Computed values

| compound | symmetry | system | functional | WF [eV] |
|---|---|---|---|---|
| orthorhombic Hf5Ru6Ta(001) slab | #71 | 6.8 Å film | HSE | 4.4 |
| Se8TaZr3 | - | point defect Vac_Se (q = 0) (site 1 of 4) in a sheet, 36-atom cell | r²SCAN | 5.1 |
| hexagonal GeTaW(10-10) slab | #189 | 12.2 Å film | GGA-PBEsol | 4.7 |
| tetragonal Nb4Ti4Zn(100) slab | #139 | 4.7 Å film | GGA-PBEsol | 3.7 |